First-principles data

PET-OMat-S+D3(BJ) (machine-learned potential) predicts that Sb$_6$STe$_8$ in C2/m has a minimum optical phonon frequency ω$_{min}$ at the Γ point (imaginary modes negative) of 35.27 1/cm.
PET-OMat-S (machine-learned potential) gives GaAlNP in P3m1 a minimum optical phonon frequency ω$_{min}$ at the Γ point (imaginary modes negative) of 65.44 1/cm.